Computed values

r2SCAN+rVV10 predicts that a two-dimensional (2D) nanosheet of Ni5SiSe2 has a work function φ of 4.80 eV.
TPSSh gives a Se dopant on an I site in tetragonal Rb2N3I (P4/mbm, #127) (on 1 of 8 sublattice sites) (remark: doubtful: differences from other cells or methods may come from unequal k-meshes, smearings or other settings) a highest spin moment of any atom of 0.491 μB.
HSE12s gives the (100) surface of BaPtIn3 (P4/nmm) (4.8 Å film) (remark: doubtful: it includes the strain energy of another functional's geometry) a surface energy per unit area of 0.67 J/m².
LDA predicts that a Zr dopant on a Mg site in tetragonal MgGeP2 (I-42d, #122) (on 1 of 10 sublattice sites) (remark: doubtful: the moment doesn't fit the electron count, so bands are partly filled on this k-mesh) has a theoretical maximum gap around the Fermi energy of 0.837 eV and a theoretical E_gap (HOMO-LUMO) of 0.000 eV. Experimentally, undoped MgGeP2 (sphalerite, F-43m) has a band gap of 2.0 eV.
PBEsol predicts that the (010) surface of Co5NiGa6 (Cmmm) (12.0 Å film) has a mean nearest-neighbour distance of 2.424 angstrom, a film thickness (nucleus to nucleus) of 10.46 angstrom and a separation of the closest pair of atoms of 2.364 angstrom.
PBEsol gives the (110) face of monoclinic Y8C4Bi (C2/m, #12) (film thickness 10.4 Å) a mean density of states in a window of roughly ±0.2 eV centred on EF of 0.808 states/eV per atom.
PET-OMAD-S (machine-learned potential) predicts that Ag2CdSiSeTe3 (P1) has a K0 of 46 GPa.
PET-OMAD-S (machine-learned potential) predicts that orthorhombic Ti3SiC (Pnma, #62) has a lowest zone-center optical phonon frequency (negative if imaginary) of 118.0 cm^-1.
r2SCAN+SOC gives the (100) surface of MoRh4Pt4 (I4/mmm) (16.3 Å film) (remark: doubtful: it includes the strain energy of another functional's geometry) a surface energy per unit area of 2.51 J/m².
r2SCAN predicts that an Ag dopant on a Mg site in tetragonal intermetallic Ba2MgAl7 (P-4m2, #115) (on 1 of 4 sublattice sites) has a substitutional energy of -0.06 eV.
r2SCAN predicts that triclinic Y6Ge2SnSe3 (P-1, #2) has a unit cell dimension a of 4.157 angstrom, a unit-cell edge length b of 8.413 angstrom and a c-axis lattice parameter of 9.369 angstrom.
r2SCAN+rVV10 gives a Pb dopant on an Al site in orthorhombic K2H2AlOF5 (Cmcm, #63) (on 1 of 4 sublattice sites) a total magnetization of the cell of 1 μB and a highest spin moment of any atom of 0.226 μB.
HSE06 predicts that the (100) face of tetragonal K3OBr (P4/mbm, #127) (film thickness 7.3 Å) has an electron affinity of 0.91 eV.
AM05 gives an In dopant on a Mg site (site 1 of 2) in rhombohedral magnesium lead manganese oxide (Mg2PbMnO6) (R3, #146) (on 1 of 8 sublattice sites) (remark: doubtful: it includes the strain energy of another functional's geometry) a substitutional energy of 2.41 eV.
PBEsol gives a Mn dopant on a Fe site in monoclinic iron titanium oxide (Fe2TiO5) (C2/c, #15) (on 1 of 8 sublattice sites) a total magnetization of the cell of 1 μB and a highest spin moment of any atom of 3.405 μB.
PBEsol gives the (100) face of tetragonal RbNbAsO5Cl (P4/nmm, #129) (film thickness 13.4 Å) an IP of 7.50 eV.
GAM gives the (100) surface of ZrTiSn (I4/mmm) (7.9 Å film) (remark: doubtful) a highest spin moment of any atom of 0.952 μB.
r2SCAN predicts that the (010) face of orthorhombic intermetallic Au2Cu (Pnma, #62) (film thickness 8.0 Å) (remark: doubtful: the k-mesh, or the interpolation on it, may be too coarse) has a work function φ of 4.84 eV.
r2SCAN gives the (110) surface of LaSc2Ni (P4/mmm) (11.4 Å film) a work function φ of 3.15 eV.
PBEsol gives trigonal BiGaTeO6 (P312, #149) a lowest zone-center optical phonon frequency (negative if imaginary) of 105.0 cm^-1.
HSE06 predicts that a neutral vacant N site in hexagonal Sc2NS (P63/mmc, #194) (supercell of 32 atoms) has a mean density of states in a window of roughly ±0.4 eV centred on EF of 0.328 states/eV per atom.
PBEsol gives tetragonal intermetallic Fe2PtPd (P4/mmm, #123) a unit cell dimension a of 2.677 angstrom, a c-axis lattice parameter of 14.84 angstrom, a mass density of 12.90 g/cc, a mean nearest-neighbour distance of 2.649 angstrom and a separation of the closest pair of atoms of 2.643 angstrom.
rev-vdW-DF2 gives tetragonal HfTi4C2N3 (I4mm, #107) a mean density of states in a window of roughly ±0.4 eV centred on EF of 0.325 states/eV per atom.
vdW-DF2 gives the (110) surface of TaRu2Fe (Fm-3m) (8.6 Å film) a mean density of states in a window of roughly ±0.2 eV centred on EF of 1.021 states/eV per atom, a spin polarization near the Fermi level of -18.28 % and a highest spin moment of any atom of 3.016 μB.
r2SCAN predicts that orthorhombic barium lutetium copper sulfide (BaLuCuS3) (Cmcm, #63) has an E_onset (α = 10 μm⁻¹) of 3.392 eV, a reflectivity at 589 nm of 22.50 %, an optical constant n at 589 nm of 2.804, an optical constant k at λ = 589 nm of 0.056, an optical constant n at 193 nm of 2.410 and an optical constant k at λ = 193 nm of 1.476.
r2SCAN gives trigonal Ba3FeRuZnO9 (P3m1, #156) (remark: not the ground state) a mass density of 6.720 g/cc, a mean nearest-neighbour distance of 2.095 angstrom, a unit cell dimension a of 5.653 angstrom, a c-axis lattice parameter of 6.949 angstrom, a mean nearest-neighbour (NN) distance of ruthenium for a coordination number of 6 of 1.963 angstrom and a mean nearest-neighbour (NN) distance of iron for a coordination number of 6 of 1.936 angstrom.
r2SCAN gives a Si dopant on an Al site (3-fold site) in trigonal Ga2AlN2As (P3m1, #156) (on 1 of 6 sublattice sites) a substitutional energy of 3.21 eV.
r2SCAN gives a (10-10)-cut slab of intermetallic Co3AuSn2 (~11 Å thick, indexed on the ordered crystal's axes, outermost Sn replaced by Bi) a net spin moment of 0.73 μB/atom.
r2SCAN predicts that a Mo dopant on a vanadium site in A15 V3Sn (Pm-3n, #223) (with 4.17% molybdenum) has a unit cell dimension a of 4.941 angstrom, an average distance from the dopant site to its 14 nearest neighbors of 2.878 angstrom and a change in cell volume per atom of 0.357 %.
r2SCAN predicts that orthorhombic scandium gallium nitride (Sc4GaN5) (Immm, #71) has a formation energy from the elements of -1.78 eV atom⁻¹.
r2SCAN+rVV10 gives tetragonal intermetallic Ti2Ni12AlGa (I4/mmm, #139) a formation energy from the elements of -0.42 eV atom⁻¹.
r2SCAN predicts that a neutral Al vacancy (next to 1 P and 3 Sb) in GaAlPSb (P3m1) (48-atom cell) (remark: doubtful) has a total magnetization of the cell of 0.143 μB and a highest spin moment of any atom of 0.012 μB.